| Compound | Symmetry | System | Method | Remark | Result |
|---|---|---|---|---|---|
| 4H-SiC | P6$_3$mc | O–C complex (O$_\text{i}$–C$_\text{i}$), net magnetization 1 μB (q = -1), 0 μB (q = -2) | DD-r²SCAN + one-dimensional multiphonon theory with HSE06 coupling | such values missed their lab check badly, and real capture can be far faster | direct MPE electron capture cross section at 300 K (initial charge -1) 1.5e-17 cm² |
| AlN | P63mc | recoiling Al atom, wurtzite structure, bonded to 4 N, 192-atom cell at 0 K, kicked about 3° off [10-10], 59° from pointing at a bonded neighbour, on a line that passes 0.5 Å from the N atom 3.6 Å ahead, one trajectory after a recoil of 97.2 eV | r2SCAN | not checked against measurements | highest potential energy of any trajectory frame, referenced to the ideal crystal 68.12 eV |
| crystalline germanium (Fd-3m) with 6.8×10²⁰ cm⁻³ of selenium impurities occupying 1.56% of the lattice sites | - | neutral dopants in a periodic supercell, undoped r2SCAN lattice parameters, without SOC, CBM taken at L | HSE06 on r²SCAN geometries | not checked against measurements; its carriers are neither clearly free nor bound | CBM-referenced Gamma-valley energy of the dopant-free host -0.042 eV; energy above the CBM of the electron valley 0.81 of the way from the zone center to X, without doping 0.322 eV |
| amorphous In-Zn-O with In:Zn = 5:1 | - | In atom (bonded to 5 O and 1 H; to 6 O without the defect; 1.90 Å from the defect) at interstitial H (charge -1; as H on metal; nearest metals Zn at 1.7 Å, In at 1.9 Å, In at 2.3 Å, In at 3.1 Å and In at 3.4 Å) | LAK on r²SCAN geometries | such values missed their lab check, which had only other elements; a learned potential made the glass; usually not the lowest form at this charge | ¹¹⁵In quadrupole coupling C_Q (eQV_zz/h) 258 MHz |
| hydroxylated h-La$_2$O$_3$(0001) with 10.0 OH nm⁻² | - | C atom (bonded to 3 F and C; one of 2 alike) of intact adsorbed hexafluoroacetylacetone (enol), surface coverage 0.83 nm⁻² | r²SCAN ΔSCF on r²SCAN+rVV10 geometries | its lab check passed, but had no case like this; one of several forms of this termination; the surface is metastable, as it has a lower form; a bond of the surface opens; a little less sure, as it converged slowly | C 1s binding energy (referenced to the vacuum level of the adsorbate-free surface, calibrated to one measured line) 295.70 eV |
| single S adatom on the Mo(211) surface | - | - | transition-state theory on PBEsol | the same calculation in r2SCAN+rVV10 missed its lab check on barriers; the prefactor is assumed, and may be tenfold off | single-path hopping rate in the second most favorable direction at 25 °C 410000 s⁻¹; single-path hopping rate in the second most favorable direction at 100 °C 1.4e+07 s⁻¹; single-path hopping rate in the second most favorable direction at 250 °C 8.8e+08 s⁻¹; single-path hopping rate in the second most favorable direction at 400 °C 9.2e+09 s⁻¹ |
| the reaction CH3C(CH3)CH3* → CH3C(CH2)CH3* + H* on Si-terminated tetragonal WSi2(112) precovered with 14.5 Si per nm² | - | 1.24 nm² cell | optB88-vdW//rev-vdW-DF2 | the same calculation in rev-vdW-DF2 missed its lab check on clean surfaces' barriers; the surface itself rearranges; an adsorbed state may be short-lived; the layer rearranges into a lower form than its reference; the search may have missed a lower arrangement of the layer | reverse reaction barrier with respect to separately adsorbed products 2.67 eV |
| cubic Y2O3 | Ia-3 | Ni on Y's site, charge -2, spin 1/2, on the Y site with 6 O at a mean 2.28 Å, about C1 symmetry, nucleus: Y with 6 O at 2.21 to 2.35 Å, 3.21 Å from the atom with the most spin | r²SCAN on HSE06 geometries | - | N↑ − N↓ in the atom's Voronoi cell -0.015 electrons |
| the gas-phase insertion NiCl2 + SiF2 → Ni(SiClF2)Cl | - | - | ωB97X-D3(BJ) | spin-contaminated | ΔS‡ (298 K, 1 bar, singlet path, vs. separated reactants) -153.4 J/(mol K); zero-point energy correction to the activation enthalpy from separated reactants (singlet pathway) 2.3 kJ mol⁻¹ |
| (101) surface of α-cristobalite SiO$_2$ with 4.9 Q³ silanols per nm² | - | reaction O-AlMeCl* + H → O-AlMe* + HCl (ligand's removal by a hydrogen atom; following O-H* + AlMe2Cl → O-AlMeCl* + CH4; the grafted Al is bonded to one O and one OH of the surface), periodic cell with a 1.63 nm² cross section | transition-state theory on HSE06-D3(BJ)//r²SCAN+rVV10 | not checked against measurements | log10(r/s⁻¹) per free site from the gas at 1 Torr and 100 °C -9.8; log10(r/s⁻¹) per free site from the gas at 1 Torr and 200 °C -6.5; log10(r/s⁻¹) per free site from the gas at 1 Torr and 300 °C -4.4; log10(r/s⁻¹) per free site from the gas at 1 Torr and 400 °C -3.0 |
| pristine GaAs(110) surface | - | reaction NH3 → NH2* + H* (dissociative adsorption), 1.35 nm² slab cell | rev-vdW-DF2//r²SCAN+rVV10 | r2SCAN+rVV10 missed its lab check on barriers | activation energy with respect to the adsorbed reactant 2.00 eV; E$_{TS}$ − E(separated reactants) 0.86 eV; reverse activation barrier E$_a$(rev) 0.49 eV |
| Si(100)-(2×1), with one F on each dimer atom | - | etch step F(g) → F (on its neighbour Si), with the surface's Si-Si parted (the first reaction of F• near the C-Si back bond of (*Si)2CF2; once the site has reacted with 1 F2; C in place of the reacting Si atom), 1.18 nm² cell | rev-vdW-DF2//r²SCAN+rVV10 | not checked against measurements; the path was followed in a higher electronic state | ΔE from the separated reactants to the product -3.50 eV |
| individual In adatom on the (2×1) reconstruction of Ge(100) with all dimer atoms singly H-terminated | - | - | PBEsol | the same calculation in r2SCAN+rVV10 missed its lab check on barriers | adatom migration barrier for hopping in the most favorable direction 0.154 eV; adatom migration barrier for hopping in the second most favorable direction 0.411 eV |
| single F atom on free-standing h-BN (monolayer), four-atom vacancy of one N and its three neighbours, 6 rim–H terminations | - | - | RPBE-D3(0) on r²SCAN+rVV10 geometries | barely checked against measurements | binding energy E$_b$ at the lowest-energy site (with respect to the isolated atom, positive for binding) 2.11 eV; E$_{ads}$(½ F$_2$) at the deepest site -1.14 eV; ΔE$_{trap}$ at the deepest site (relative to a pristine-sheet adatom, negative if trapped) -0.32 eV |
| rutile TiO$_2$ | - | Os-for-Ti substitution (Os$_\text{Ti}$), charge +3, spin 1/2, about D2h symmetry, nucleus: Os with 6 O at 1.84 to 1.88 Å, part of the defect and with the most spin | PBEsol on HSE06 geometries | transition-metal guests' couplings missed their lab check; much of the isotropic part may be the PAW potential's error; the PAW potential made test molecules' isotropic parts too large; the orbital term is left out, and may be large; the isotropic part lacks core polarization | A$_{iso}$(¹⁸⁹Os) -199 MHz |
| organosilicate glass (SiCOH) with one methyl group to three Si (modelled as Si30C10O55H30) | - | reaction Si-CH3 + H2S → Si-SH + CH4 of one molecule with one Si-CH3 bond, at one 1.84 Å bond picked for a low transition state, with the attacked Si bonded to 3 O and 1 C, and the leaving C to 3 H and 1 Si at angles of 111°, 111° and 111° to the bond, at the transition state | r²SCAN+rVV10 | the glass is a bond-switching model | Bader charge on the attacked Si atom 3.14 e; AIM charge on the departing carbon atom -0.55 e; Bader charge on the S atom of the molecule -0.50 e; Bader charge on the transferred H atom 0.13 e |